Calculated properties

formula; space group; case; method; result; experiment
Au5Pb; No. 216; -; r²SCAN+rVV10; calculated E_gap 0.0 eV; -
BaLa17Sc6O36; No. 1; -; r2SCAN meta-GGA; "shear modulus μ 42 GPa; modulus of elasticity in tension 112 GPa"; -
LiCuAl2Te4; No. 82; -; r2SCAN meta-GGA; net spin moment 0.0 μ_B/atom; -
BaZn2As2; P-3m1; interstitial H; the study of a defect (r²SCAN, against HSE06's band edges); defect formation energy (DFE) with EF at the center of the band gap, under defect-favoring growth conditions 1.37 eV; -
Hf4Fe4Ge7; No. 139; (100) facet; r2SCAN meta-GGA; r2SCAN molecular adsorption energy of H2O -1.19 eV; -
CaNi3Zn2; No. 65; -; r2SCAN meta-GGA; "density 6.61 g cm⁻³; energy relative to competing phases -16 meV/atom; E_coh per atom 3.42 eV per atom; total DOS at the Fermi energy 0.41 per eV per atom"; -
rhombohedral cadmium titanium oxide; -; (0001) facet; r2SCAN meta-GGA; r2SCAN molecular adsorption energy of H2 -0.09 eV; -
Ca7Ge3O2; Cmmm; (010) surface; r2SCAN meta-GGA; work function φ 3.1 eV; -
Bi2GeTe4; No. 166; -; r²SCAN+rVV10; "density 7.31 g cm⁻³; energy relative to competing phases 22 meV/atom; E_coh per atom 2.93 eV per atom"; density = 7.54 g/cm³ (hexagonal, experimental density)
ScIn3S6; No. 141; -; r2SCAN meta-GGA; "shear modulus μ 23 GPa; modulus of elasticity in tension 61 GPa"; -
D023 MnPd3; -; (114) facet; r2SCAN meta-GGA; γ_surf 1.5 J/m2; -
Ge3TeSe2; No. 156; wavelength: 589; HSE06 with independent particles, at long wavelengths; "HSE06 independent-particle refractive index in the long-wavelength limit 4.64; Δn(ω→0) (IPA on HSE06 bands) 0.367"; -
C2O2N2Br2; No. 19; -; r²SCAN+rVV10; "density 2.82 g cm⁻³; energy relative to competing phases 750 meV/atom; E_coh per atom 3.99 eV per atom"; -
Mg2CdO3; No. 164; -; HSEsol; "calculated lowest direct bandgap 3.91 eV; density 5.62 g cm⁻³; energy relative to competing phases 52 meV/atom"; -
Ag2AlBO4; I-4; (100) surface; r2SCAN meta-GGA; γ_surf 0.7 J/m2; -
Be2Ge2AsP3; C2; -; G0W0 from r²SCAN (with r²SCAN's spin-orbit coupling added); "calculated lowest direct G₀W₀ quasiparticle gap including SOC 1.97 eV; calculated difference between the direct and fundamental band gaps (G0W0+SOC) 0.32 eV"; -
Nb2BeSi; No. 11; -; r2SCAN meta-GGA; cell volume per atom 14 A^3/atom; -
SiPN3; No. 9; -; r²SCAN+rVV10; ΔEf -0.9 eV per atom; -
Pd4Ag3; No. 166; -; r2SCAN meta-GGA; net spin moment 0.0 μ_B/atom; -
GaAl3N4; Pm; -; DD-r²SCANH with spin-orbit coupling; lowest direct band-to-band transition energy minus band gap in DD-r2SCANH 0.00 eV; -
Ag18Bi5WSe18; No. 1; -; r²SCAN+rVV10; net spin moment 0.0 μ_B/atom; -
Li3Ta12O31; No. 6; -; r2SCAN meta-GGA; net spin moment 0.0 μ_B/atom; -
SiBr2Cl; C2/m; -; r2SCAN meta-GGA; cell volume per atom 35 A^3/atom; -
CuIn5Se4S4; No. 216; (311) facet; r2SCAN meta-GGA; γ_surf 0.4 J/m2; -
L12-ordered CuAu3; -; (111) facet; r2SCAN meta-GGA; γ_surf 1.0 J/m2; -
CaLaGa2; No. 38; -; r2SCAN meta-GGA; "shear modulus μ 29 GPa; modulus of elasticity in tension 71 GPa"; -
Sb2Te2S; No. 166; start: HSE06; GW (G0W0 from HSE06); calculated E_gap 0.4 eV; -
Sr2Cu6P5; No. 139; -; GGA-PBEsol; "density 5.93 g cm⁻³; energy relative to competing phases 3 meV/atom; total DOS at the Fermi energy 0.20 per eV per atom"; -
moncheite (platinum ditelluride); -; -; vdW-DF3-opt2; ΔEf -0.4 eV per atom; formation enthalpy = -14 kcal/mol (298 K)
LaCuSb2; No. 129; (112) facet; r2SCAN meta-GGA; work function φ 4.1 eV; -
Ga2AlTe3; No. 12; -; r2SCAN meta-GGA; "density 4.66 g cm⁻³; energy relative to competing phases -1 meV/atom; E_coh per atom 3.14 eV per atom"; -
thallium calcium bromide; No. 63; -; G0W0 from r²SCAN (with r²SCAN's spin-orbit coupling added); "calculated lowest direct G₀W₀ quasiparticle gap including SOC 5.74 eV; calculated difference between the direct and fundamental band gaps (G0W0+SOC) 0.16 eV"; -